Ni2IrZn8 (Cmmm)
functional: r²SCAN
electric field gradient V_zz at Ni: -1.03 ×10²¹ V/m²
(V_xx − V_yy)/V_zz at the Ni site: 0.87
size of the Ni NMR quadrupolar coupling C_Q: 4.02 MHz
highest ν_NQR(Ni): 2.25 MHz

tetragonal ScPd5Zn4 (P4/mmm, tetragonal)
functional: r²SCAN
electric field gradient V_zz at Sc: 1.55 ×10²¹ V/m²
(V_xx − V_yy)/V_zz at the Sc site: 0.00
size of the Sc NMR quadrupolar coupling C_Q: 8.26 MHz
highest ν_NQR(Sc): 1.77 MHz